First-principles data

Compound	Case	Functional	Remark	Mean length of the stretching bonds [Å]
alpha-cristobalite SiO2 (101) surface carrying 4.9 × 10¹⁴ single silanols/cm²	band of the Si-O stretch of OH bonded to Si (2 modes per cell) at the reacting site after the step O-HfBr3* + NH3 → O-HfBr2(NH2)* + HBr (earlier: HfBr4 binds at O-H and loses Br as HBr), simulation cell of 1.6 nm²	rev-vdW-DF2	the product may have lower forms	1.625
hydrogen-terminated silicon (100)-(2×1) with one hydrogen atom at each end of every dimer	band of the C-H stretch of CH bonded to two C and Si (one mode per cell) at the reacting site after the step Si-H* + CoCp2 → Si-C5H5* + CoH(C5H5), simulation cell of 1.2 nm²	rev-vdW-DF2	the product may have lower forms	1.105
a-InGaZnO4 (6.9 OH/nm²)	band of the Al-O stretch of OH bonded to Al (mixed with the skeletal bend at Ga bonded to five O; the lower in wavenumber of 2 such; one mode per cell) at the reacting site after the step O-AlMe(OiPr)* + H2O → O-Al(OH)(OiPr)* + CH4 (earlier: AlMe2(OiPr) monomer binds at O-H and loses Me as CH4), simulation cell of 1.2 nm²	rev-vdW-DF2	one small patch, and a learned potential made the glass; the product may have lower forms	1.718